DFT results

DFT (r2SCAN) predicts that GaMg₂SrSi (space group I4mm) has a bulk modulus of 51 GPa.